DFT results

crystal, system, theory, remark, result
reaction of H₃O⁺(aq) with the SnO₂ model cluster Sn(OH)₃-OSn(OH)₃ that hydrolyzes the Sn–O bond, "no further explicit waters, etchant at 1 mol/L, hydrolysis", ωB97M-V/SMD//B3LYP-D4, "this method missed its lab check; the metal has fewer neighbors than in many solids, so may react far more easily than its film; the metal may hold too few waters; with so few waters the separated reactants lie too high, so the etchant seems too reactive; ωB97M-V's barriers on metals are below measured ones; forms with a further bridge, which can be much lower, were left out", "ΔG‡(25 °C, largest rise from reactants or any earlier minimum) 50.7 kJ/mol; log10(k_Eyring/s⁻¹) per bond at 25 °C with 1 mol/L etchant 3.9"
the aqueous cleavage of the Si-Si bond of Si(SiH3)2F-SiH3 (a cluster model of silicon) by OH⁻, "3 further explicit waters, etchant at 1 mol/L, an alternative to the lowest path found, associative path", DLPNO-CCSD(T)/CBS//B3LYP-D4 plus ωB97M-V/SMD solvation, this method missed its lab check, "ΔG‡(25 °C, largest rise from reactants or any earlier minimum) 26.9 kJ/mol"
wet-etch step in which HCl in water breaks the Y-O bond of the Y₂O₃ cluster model YCl₂(H₂O)-OY(OH)₂(H₂O), "pathway with the new ligand coordinating to the metal first, 3 additional explicit waters, preformed etchant complex at 1 mol/L", ωB97M-V/SMD//B3LYP-D4, "this method missed its lab check; the metal has fewer neighbors than in many solids, so may react far more easily than its film; the metal may hold too few waters; ωB97M-V's barriers on metals are below measured ones; forms with a further bridge, which can be much lower, were left out", "ΔG‡(25 °C, largest rise from reactants or any earlier minimum) 71.8 kJ/mol; decadic logarithm of the Eyring–Polanyi rate per bond in s⁻¹ at 25 °C with the pre-formed etchant complex at 1 mol dm⁻³ 0.2"
aqueous-phase silicon–oxygen bond scission by HF with H₃O⁺ participation in silicon oxynitride modeled as the Si(NH₂)(OH)₂-OSiH₃ cluster, "3 extra explicit H2O, [preassociated etchant] = 1 M, associative mechanism", ωB97M-V/SMD//B3LYP-D4, "this method missed its lab check; probably overstates the barrier, as another protonated group would leave first", "ΔG‡(25 °C, largest rise from reactants or any earlier minimum) 44.2 kJ/mol; decadic logarithm of the Eyring–Polanyi rate per bond in s⁻¹ at 25 °C with the pre-formed etchant complex at 1 mol dm⁻³ 5.1"
aqueous-phase oxidation of SiH₂(OH)-SnH₃ (a cluster representing SiGeSn) at the Si-Sn bond by the HO₂⁻ ion, "stepwise oxidation mechanism, 3 additional explicit waters, etchant concentration 1 mol/L", ωB97M-V/C-PCM//B3LYP-D4, this method missed its lab check, "ΔG‡(25 °C, largest rise from reactants or any earlier minimum) 38.6 kJ/mol; log10(k_Eyring/s⁻¹) per bond at 25 °C with 1 mol/L etchant 6.0"
aqueous cleavage of the Si-H bond of Si(OSiH3)3-H (a cluster model of silicon's native oxide) by HF with HCl, "+3 explicit H2O, [preassociated etchant] = 1 M, direct path, no adduct, not the lowest found", r2SCAN-D4/SMD//B3LYP-D4, this method missed its lab check, "ΔG‡(25 °C, largest rise from reactants or any earlier minimum) 89.4 kJ/mol"
the aqueous oxidation of the Ge-Si bond of Ge(OH)3-SiH3 (a cluster model of SiGe) by peracetic acid, "3 further explicit waters, etchant at 1 mol/L, multistep oxidation", ωB97M-V/SMD//B3LYP-D4, this method missed its lab check; ωB97M-V's barriers for Ge and SiGe are far above those from measured etch rates, "ΔG‡(25 °C, largest rise from reactants or any earlier minimum) 75.3 kJ/mol; log10(k_Eyring/s⁻¹) per bond at 25 °C with 1 mol/L etchant -0.4; log_10 of the second-order transition-state theory rate constant per bond in M⁻¹ s⁻¹ (25 °C, dilute limit) -0.4"
aqueous Zr–N bond cleavage by HF and H₃O⁺ in the Zr(OH)₃-NHZr(OH)₃ cluster model of an oxidized zirconium nitride surface, "pathway with the new ligand coordinating to the metal first, 3 additional explicit waters, preformed etchant complex at 1 mol/L", ωB97M-V/SMD//B3LYP-D4, "this method missed its lab check; rough, as its top isn't a saddle; the metal has fewer neighbors than in many solids, so may react far more easily than its film; the metal may hold too few waters; ωB97M-V's barriers on metals are below measured ones; forms with a further bridge, which can be much lower, were left out", "ΔG‡(25 °C, largest rise from reactants or any earlier minimum) 58.2 kJ/mol; decadic logarithm of the Eyring–Polanyi rate per bond in s⁻¹ at 25 °C with the pre-formed etchant complex at 1 mol dm⁻³ 2.6"